Simulation summary

[r²SCAN+rVV10] RbYZnS3 (space group Cmcm): normalized first moment of the occupied S 3p projected density of states about the VBM = -1.68 eV
[r²SCAN+rVV10] TlErP2Se6 (space group P21): normalized first moment of the occupied Se 4p projected density of states about the VBM = -2.64 eV
[r²SCAN+U+rVV10] Cl8CsMnPb2 (space group P-1, triclinic): normalized first moment of the occupied Mn 3d projected density of states about the VBM = -3.67 eV, per-atom electron population of the occupied Cl(3p) states = 5.5, normalized first moment of the occupied Cl 3p projected density of states about the VBM = -1.83 eV
[r²SCAN+rVV10] Np3Rb3S8Sn (space group R-3m, rhombohedral): normalized first moment of the occupied Sn 5s projected density of states about the VBM = -6.35 eV, per-atom electron population of the occupied Sn(5p) states = 1.8, per-atom electron population of the occupied S(3p) states = 4.7, normalized first moment of the occupied S 3p projected density of states about the VBM = -2.93 eV
[r²SCAN+rVV10] BrHgInS (space group P3m1, trigonal): normalized first moment of the occupied S 3p projected density of states about the VBM = -2.58 eV, per-atom electron population of the occupied Br(4p) states = 5.6, normalized first moment of the occupied Br 4p projected density of states about the VBM = -2.05 eV
[r²SCAN+rVV10] Ra2S2SnTe2 (space group P2_1/m, monoclinic): normalized first moment of the occupied Te 5p projected density of states about the VBM = -1.46 eV, per-atom electron population of the occupied S(3p) states = 5.0, normalized first moment of the occupied S 3p projected density of states about the VBM = -2.20 eV
[r2SCAN meta-GGA] Cu2NiPS4 (space group I-4, tetragonal): normalized first moment of the occupied S 3p projected density of states about the VBM = -5.02 eV
[r²SCAN+rVV10] Li3PuSc2Te6 (space group C2/m, monoclinic): normalized first moment of the occupied Te 5s projected density of states about the VBM = -10.74 eV, per-atom electron population of the occupied Te(5p) states = 4.8, normalized first moment of the occupied Te 5p projected density of states about the VBM = -2.35 eV
[r²SCAN+rVV10] AcTe6Tl3U2 (space group C2/m, monoclinic): normalized first moment of the occupied Te 5p projected density of states about the VBM = -2.70 eV
[r2SCAN meta-GGA] AcAs2Li2Na (space group P-3m1, trigonal): normalized first moment of the occupied As 4p projected density of states about the VBM = -1.55 eV
[r²SCAN+rVV10] CsMgS3Sb (space group P2_1/m, monoclinic): normalized first moment of the occupied S 3p projected density of states about the VBM = -1.90 eV
[r²SCAN+rVV10] ordered Cs0.5Na0.5PbI3 (space group R3, rhombohedral): normalized first moment of the occupied I 5p projected density of states about the VBM = -1.49 eV
[r²SCAN+rVV10] AgBaCeS2Se (space group Cmcm, orthorhombic): normalized first moment of the occupied Ce 4f projected density of states about the VBM = -0.28 eV, per-atom electron population of the occupied Se(4p) states = 4.9, normalized first moment of the occupied Se 4p projected density of states about the VBM = -3.41 eV, per-atom electron population of the occupied S(3p) states = 4.9, normalized first moment of the occupied S 3p projected density of states about the VBM = -3.07 eV
[r²SCAN+rVV10] Br8K2Pb3 (space group C2/m, monoclinic): normalized first moment of the occupied Br 4p projected density of states about the VBM = -1.45 eV
[r²SCAN+rVV10] Ag2BaS2Se2Si (space group C2, monoclinic): normalized first moment of the occupied Se 4p projected density of states about the VBM = -3.50 eV, per-atom electron population of the occupied S(3p) states = 4.9, normalized first moment of the occupied S 3p projected density of states about the VBM = -3.95 eV
[r²SCAN+rVV10] CsCmTe4 (space group P4/nbm): normalized first moment of the occupied Te 5s projected density of states about the VBM = -11.27 eV, per-atom electron population of the occupied Te(5p) states = 4.4, normalized first moment of the occupied Te 5p projected density of states about the VBM = -2.77 eV
[r2SCAN meta-GGA] ClIn4KS5 (space group P2_1/m, monoclinic): normalized first moment of the occupied S 3p projected density of states about the VBM = -2.19 eV, per-atom electron population of the occupied Cl(3p) states = 5.6, normalized first moment of the occupied Cl 3p projected density of states about the VBM = -2.83 eV
[r²SCAN+rVV10] KAgYBr5 (space group C2/c): normalized first moment of the occupied Br 4p projected density of states about the VBM = -1.94 eV
[r2SCAN meta-GGA] AlBaCuP2 (space group Cmme, orthorhombic): normalized first moment of the occupied P 3p projected density of states about the VBM = -2.64 eV
[r²SCAN+rVV10] AtBr5Tl6 (space group C2/m, monoclinic): normalized first moment of the occupied Br 4p projected density of states about the VBM = -2.14 eV
[r²SCAN+U] Br6CsLiU (space group P-31c, trigonal): normalized first moment of the occupied Br 4p projected density of states about the VBM = -1.75 eV
[r²SCAN+rVV10] Fr3PaTe4 (space group Cmmm, orthorhombic): normalized first moment of the occupied Te 5p projected density of states about the VBM = -1.45 eV
[r²SCAN+U+rVV10] cubic thallium manganese chloride: normalized first moment of the occupied Cl 3p projected density of states about the VBM = -1.95 eV
[r²SCAN+rVV10] CsKPaCl6 (space group P-31c): normalized first moment of the occupied Pa 5f projected density of states about the VBM = -1.62 eV, per-atom electron population of the occupied Cl(3p) states = 5.4, normalized first moment of the occupied Cl 3p projected density of states about the VBM = -4.03 eV
[r2SCAN meta-GGA] AgAlCr4S8 (space group F-43m, cubic): normalized first moment of the occupied S 3p projected density of states about the VBM = -3.09 eV
[r²SCAN+rVV10] AgBaS3Y (space group C2/m, monoclinic): normalized first moment of the occupied S 3p projected density of states about the VBM = -2.52 eV
[r²SCAN+rVV10] Ba5P6Sn2 (space group Pbam, orthorhombic): normalized first moment of the occupied P 3p projected density of states about the VBM = -1.61 eV
[r2SCAN meta-GGA] Sr2BiMnS5 (space group Cmc21): normalized first moment of the occupied S 3p projected density of states about the VBM = -2.28 eV
[r²SCAN+rVV10] Ba3MnNpS6 (space group R-3c, rhombohedral): normalized first moment of the occupied Np 5f projected density of states about the VBM = -1.46 eV, per-atom electron population of the occupied S(3p) states = 5.1, normalized first moment of the occupied S 3p projected density of states about the VBM = -2.64 eV
[r2SCAN meta-GGA] Ac2AsH2I (space group P-3m1, trigonal): normalized first moment of the occupied As 4p projected density of states about the VBM = -0.78 eV, per-atom electron population of the occupied H(1s) states = 1.1, normalized first moment of the occupied H 1s projected density of states about the VBM = -2.33 eV, per-atom electron population of the occupied I(5p) states = 5.2, normalized first moment of the occupied I 5p projected density of states about the VBM = -3.37 eV
[r²SCAN+rVV10] AuFrTe3U (space group Cmcm, orthorhombic): normalized first moment of the occupied Te 5s projected density of states about the VBM = -10.75 eV, per-atom electron population of the occupied Te(5p) states = 4.5, normalized first moment of the occupied Te 5p projected density of states about the VBM = -2.14 eV
[r2SCAN meta-GGA] Ge2HgNa2S6 (space group Cc, monoclinic): normalized first moment of the occupied S 3p projected density of states about the VBM = -2.04 eV